Calculated properties

Calculations on the etch step (*Si)3SiF + H2O(g) → (*Si)2SiF(OH) + *SiH (H2O breaking the Si-Si back bond) on (111)-oriented silicon in which every top surface atom carries one F atom (1.15 nm² supercell) with transition-state theory on rev-vdW-DF2//r2SCAN+rVV10 (remark: r2SCAN+rVV10 missed its lab check on barriers) yield a base-10 logarithm of the reaction rate in s⁻¹ per unoccupied site, starting from the gaseous reactant at 1 Torr and 25 °C of -16.5, a base-10 logarithm of the reaction rate in s⁻¹ per unoccupied site, starting from the gaseous reactant at 1 Torr and 250 °C of -8.5, a base-10 logarithm of the reaction rate in s⁻¹ per unoccupied site, starting from the gaseous reactant at 1 Torr and 600 °C of -4.1, a log₁₀ of the surface reaction rate constant k (s⁻¹) from the adsorbed state at 25 °C of -9.9 and a log₁₀ of the surface reaction rate constant k (s⁻¹) from the adsorbed state at 250 °C of -0.8. Calculations on SiH(NMe2)3 adsorbed on bare amorphous InGaZnO4 (molecular adsorbate, areal density 0.86 nm⁻²) with ωB97M-V//r2SCAN+rVV10 (remark: not checked against measurements; one small patch, and a learned potential made the glass; at best metastable, as a reacted form is lower in r2SCAN+rVV10; a bond of the surface opens) yield a ΔE_ads (negative means binding) of -2.86 eV. With harmonic transition-state theory on RPBE//rev-vdW-DF2, we obtain for the splitting of RuH₂(PF₃)₄* into RuH₂(PF₃)₃* and PF₃* on the RuAl(100) surface with aluminum as the outermost layer (remark: an adsorbate has partly split; only an estimate, as no saddle converged) a 300 °C reverse rate constant per site at unit coverages, log10(k/s⁻¹) of -7.6. With rev-vdW-DF2, we obtain for Al(CH₃CH(CH₂)CH₃)I on the Al-terminated Al₃Ta(110) surface a closest Al(ads)–Ta(surf) contact of 2.70 Å, a nearest-neighbour distance from adsorbate Al to surface Al of 2.83 Å, a closest I(ads)–Al(surf) contact of 2.84 Å, an Al–C bond length in the adsorbate of 2.00 Å, a longest carbon-carbon bond length in the adsorbate of 1.54 Å and an Al–I bond length in the adsorbate of 2.75 Å. With r2SCAN-D4//PBE0-D3(BJ), we obtain for the gas-phase reaction AlMe2(dmae) → AlMe2 + dmae (dmae: 2-dimethylaminoethoxo) (remark: not checked against measurements) a bond dissociation enthalpy (BDE) at 298 K of 525.1 kJ mol⁻¹. With LAK with a full core hole on r2SCAN geometries, we obtain for an O atom (of a hydroxyl; neighbours In at 2.14 Å (which has 5 O), In at 2.20 Å (6 O), Zn at 2.47 Å (5 O); H at 0.994 Å; 0.99 Å from the defect) at interstitial H (charge +1; as a hydroxyl; nearest metals In at 2.5 Å, In at 2.7 Å, In at 2.7 Å, Zn at 2.8 Å and Zn at 3.0 Å) in amorphous multicomponent oxide with In, Ga and Zn cations in a mole ratio of 5:1:6 (broadened by 1 eV, energy scale aligned to the experimental peak of ZnO) (remark: such values missed their lab check; a learned potential made the glass) an O K-edge XANES onset energy at σ = 0.25 Mb of 532.85 eV, an O K-edge XAS intensity-weighted average energy (IWAE, 528–548 eV) of 539.42 eV, a position of the 1st of 4 absorption peaks at the O K edge of 534.3 eV, an E_peak (O K-edge XAS, 2nd of 4 peaks) of 536.3 eV, an O K-edge photoabsorption peak location (no. 3 of 4) of 538.6 eV and a location of the 4th of 4 maxima in the O K-edge absorption cross-section of 540.4 eV. With r2SCAN+rVV10//rev-vdW-DF2, we obtain for I adatom on Co/Si-terminated CoSi(100) (remark: the same calculation in rev-vdW-DF2 missed its lab check on binding energies; the slab's lower magnetic state isn't used) a harmonic Gibbs free energy of adsorption at 10 Pa and 200 °C of -1.80 eV, a harmonic Gibbs free energy of adsorption at 10 Pa and 300 °C of -1.60 eV and a harmonic Gibbs free energy of adsorption at 10 Pa and 400 °C of -1.40 eV. With LAK + Boltzmann transport with a constant mean free path, we obtain for Sc₅Re₂C₇ (#65) (r2SCAN-relaxed structure, c < a < b) (remark: not checked against measurements) an orbital MR (B ⊥ I, Bλ = 100 T nm, three-axis average) of 1.6 %, an orbital MR (B ⊥ I, Bλ = 1000 T nm, three-axis average) of 52 %, a longitudinal orbital MR (three-axis average, field × mean free path = 100 T nm) of 0.90 % and a longitudinal orbital MR (three-axis average, field × mean free path = 1000 T nm) of 21 %. With r2SCAN+rVV10, we obtain for wurtzite-structure AlN containing 12.5 at.% indium and 12.5 at.% lanthanum relative to total cations (fully relaxed, single Al₃₆In₆La₆N₄₈ SQS, single domain) (remark: this method missed its lab check) a piezoelectric strain coefficient d33 of 7.8 pm/V, a piezoelectric strain coefficient d31 of -3.5 pm/V, a piezoelectric strain coefficient d15 of -6.6 pm/V and a d33,f (clamped film, along c) of 5.32 pm/V. Calculations on C15 Al₂Ca (#227) with DFT (r2SCAN) yield a unit-cell parameter a of 7.983 Å. When Al2Ca (Fd-3m) is measured, a = 8.02 Å (C15 Laves). Calculations on a free-standing (001) slab of polar orthorhombic (Pca21) Hf₀.₅Zr₀.₅O₂ with 6 cation layers (3 H₂O adsorbed per side and 1 H⁺ moved to the negative side from the positive side for every 26 Å², alternately stacked Hf and Zr planes, polar direction parallel to c) with one-shot HSE06 on r2SCAN+rVV10 orbitals and geometries (remark: not checked against measurements; some molecules are loosely bound and turn easily; sensitive to the arrangement of H; the k-mesh can miss a band edge) yield an ionization energy at the positive polar face of 7.12 eV, an ionization energy of the negative polar surface of 6.18 eV, an EA of the positively polarized surface of 1.42 eV, an electron affinity (negative polarization face) of 0.48 eV and a calculated bandgap (counting any surface states) of 5.7 eV. Calculations on Cr on Si's site in alpha-Si3N4 (P31c) (on the 6c site with 4 N neighbours at a mean 1.74 Å) with DFT (r2SCAN) yield a local magnetic moment on the Cr atom in charge state -1, within its PAW sphere of 2.52 μB. Calculations on gaseous Ir(acac)(chd) (name: (acetylacetonato)(1,3-cyclohexadiene)iridium) with ωB97M-V without VV10//ωB97X-D3(BJ) (remark: not checked against measurements) yield a static electronic polarizability (αxx + αyy + αzz)/3 of 26.0 Å³. With DFT (r2SCAN), we obtain for the C–H complex (C_O–Hᵢ) in alpha-Al₂O₃ (#167) (q = +3) a Bader atomic charge at a single O site (distance to defect centre: 1.7 Å) of -1.41 e, a Bader atomic charge at a single O site (distance to defect centre: 1.9 Å) of -1.40 e, a Bader atomic charge at a single Al site (distance to defect centre: 2.0 Å) of 2.50 e, a Bader atomic charge at a single Al site (distance to defect centre: 2.3 Å) of 2.48 e, an average Bader charge of 2 O atoms 2.4 Å from the defect center of -1.66 e and a Bader atomic charge at a single Al site (distance to defect centre: 2.4 Å) of 2.49 e. With PBE0-D3(BJ)//ωB97X-D3(BJ), we obtain for gaseous Ge(NMe2)4 (name: tetrakis(dimethylamino)germane) (remark: not checked against measurements) an IE_v of 7.26 eV and an adiabatic ionization energy of 6.93 eV. Calculations on Ru(cod)(CO)3 adsorbed on Ru(0001) (cod: 1,5-cyclooctadiene) with rev-vdW-DF2 (remark: this method missed its lab check; a ligand is bound by another atom than usual) yield a binding energy to the surface (negative if bound) of -4.11 eV and an E_f (vs. Ru(s), CH₄(g), H₂O(g), H₂(g)) of 9.76 eV. With B2GP-PLYP-D3(BJ)//ωB97X-D3(BJ), we obtain for gaseous SiH2(OMe) (name: dihydrido(methoxo)silicon) (remark: not checked against measurements) an IE_v of 8.02 eV, an adiabatic ionization energy of 6.93 eV, an electron affinity (vertical) of 0.46 eV, an adiabatic electron affinity (AEA) of 1.17 eV and a VDE (anion) of 1.88 eV. Calculations on the surface step Ir(C₂H₄)₂(acac)* → Ir(C₂H₄)₂* + acac* on the Ir(111) surface (acac: acetylacetonate) with rev-vdW-DF2 (remark: this method puts whole depositions too far uphill) yield a surface reaction energy ΔE, each adsorbate in its own cell of -0.51 eV. With r2SCAN+rVV10, we obtain for the reaction O-SiMe2(NMe2)* + H2O2 → O-SiMe2(OOH)* + HNMe2 (co-reactant's ligand exchange; following O-H* + SiMe2(NMe2)2 → O-SiMe2(NMe2)* + HNMe2; the grafted Si is bonded to one O of the surface) on α-cristobalite SiO₂(101) surface with a single-silanol density of 4.9 nm⁻² (surface cell area 1.63 nm²) a Si-O bond length of the newly formed bond in the product of 1.68 Å and a H-O bond length of the newly formed bond in the product of 0.96 Å. With RPBE on rescaled r2SCAN geometries, we obtain for a pair of substitutional chlorine (replacing copper) and interstitial oxygen atoms in Cu (#225) (supercell of 108 sites, d_pair = 3.02 Å, no host neighbors in common, CN(O–Cu) = 6) (remark: not checked against measurements) a pair binding energy (positive when binding is favorable) of 0.376 eV. Calculations on an isolated system of one neutral boron atom and one neutral arsenic atom (lowest electronic state obtained, classical binary collision, repulsive part of the potential only, arsenic on boron at rest, incident energy in the lab frame) with scalar-relativistic r2SCAN (remark: not checked against measurements) yield a Sn(E = 793 eV) of 370 eV Å², a Sn(E = 2379 eV) of 592 eV Å², a Sn(E = 7931 eV) of 902 eV Å² and a Sn(E = 23792 eV) of 1080 eV Å². With LAK on r2SCAN geometries, we obtain for a Zn atom (bonded to 4 O; 3.36 Å from the defect) at an O vacancy (charge +2; the missing O was bonded to 4 Zn; nearest metals Zn at 2.0 Å, Zn at 2.1 Å, Zn at 2.2 Å, Zn at 2.8 Å and Zn at 3.3 Å) in amorphous multicomponent oxide with In, Ga and Zn cations in a mole ratio of 1:1:4 (remark: such values missed their lab check; a learned potential made the glass) a ⁶⁷Zn quadrupole coupling C_Q (eQV_zz/h) of 16.5 MHz. Calculations on monoclinic (P21/c) Hf0.5Zr0.5O2 with La on 6.25% of the cation sites, Ce on 3.12% of the cation sites and compensating vacancies on 1.56% of the O sites (stress-free, one quasi-random Zr15Hf14La2CeO63 cell) with r2SCAN+rVV10 (remark: not checked against measurements) yield a mean electronic dielectric constant of 4.81. With r2SCAN + Boltzmann transport with a constant relaxation time, we obtain for half-Heusler MgCuSn (at the r2SCAN equilibrium geometry) (remark: this method missed its lab check on Hall coefficients for a constant mean free path) a normal Hall coefficient at 295 K (low field, negative for n-type conduction) of 1.72 ×10⁻¹⁰ m³/C. Calculations on the recoil ejection of Cl from the surface of initially bare TiN(100), then modified (N replaced by 3 Cl: 2.8 per nm²) (6.832 eV primary knock-on atom Cl in the topmost position, 2 Cl–Ti bonds to the slab, directed along the normal toward vacuum, 0.71 nm² cell, 0 K, one simulation) with r2SCAN molecular dynamics (remark: the fragment may still share charge with the slab where its flight was stopped) yield a normal translational energy En of Cl at time 75.65 fs of 1.94 eV, a normal translational energy En of Cl at time 93.2 fs of 1.52 eV and a normal translational energy En of Cl at time 109.17 fs of 1.32 eV. Calculations on antipolar orthorhombic (Pbca) ZrO2 with Y on 12.5% of the cation sites and compensating vacancies on 3.12% of the O sites, with the dopants filling adjacent cation planes in turn, normal to the polar phase's a axis (supercell of Zr₂₈Y₄O₆₂, σij = 0 for all components) with HSE06 on r2SCAN+rVV10 geometries (remark: not checked against measurements) yield a calculated bandgap (counting any defect levels) of 5.2 eV. Calculations on one K atom on free-standing monolayer 1H-MoS2 with one S vacancy in the upper face (at the transition state for passing through) with r2SCAN+rVV10 yield a height above the mid-plane of the sheet of -0.84 Å, a QB(K) of 0.63 e, a local magnetic moment on the K atom from Hirshfeld partitioning of 0.03 μB, a total spin magnetic moment of 1 μB, a minimum K–Mo distance of 2.49 Å and a minimum K–S distance of 2.52 Å. Calculations on an O vacancy close to the interface between SiO₂ and the underlying Si₃N₄ (site in the amorphous SiO₂ film, 2.6 Å off interface 2, CN = 2 (Si)) with hybrid DFT (HSE06) (remark: one site in one model; not converged with the cell's size; this method missed its lab check) yield an effective correlation energy U_eff at charge state +1 of -1.17 eV. Calculations on a B substitutional on Se (BSe) in 2H-MoSe₂ (#194) with hybrid DFT (HSE06) yield an emission bandwidth at 300 K for electron capture by a center of charge 0 of 0.18 eV. With ωB97X-D3(BJ), we obtain for gaseous HfO2 (name: hafnium dioxide) a ZPE of 0.130 eV. Calculations on the third transition state in the aqueous cleavage of the Sn-O bond of Sn(OH)3-OZn(OH)(H2O)2 (a cluster model of an oxide of In, Ga, Zn or Sn, such as IGZO or ITO) by H2O2 (keeping its O-O bond) (3 further explicit waters, etchant at 1 mol/L, a path on which the metal first binds the new group; at this point: Sn-O breaks) with ωB97M-V/SMD//B3LYP-D4 yield a WBI(Sn–O_leaving) of 0.03, an IAO charge on the central Sn atom of 1.95 e and a partial charge on the leaving oxygen from intrinsic atomic orbital analysis of -0.86 e. Calculations on interstitial O in amorphous In-Ga-Zn oxide (In:Ga:Zn = 4:1:1) (at a site where it rests at charge 0 as a peroxide ion, with O bonded to In at 2.12 Å, Ga at 2.18 Å, and O bonded to Zn at 1.97 Å, In at 2.12 Å) with HSE06 (relaxed in HSE06) (remark: a learned potential made the glass; not checked against measurements, and a related check on crystals missed; the RPA puts such levels lower in energy; one site in one model; includes a lasting rearrangement of the glass; the glass itself moved as HSE06 relaxed it) yield a (-2/0) thermodynamic transition level below the conduction band edge of 1.19 eV.